Calculated properties

* BaSrIn4O8 in Pm, monoclinic: HISS+SOC mean electron effective mass 0.34 electron masses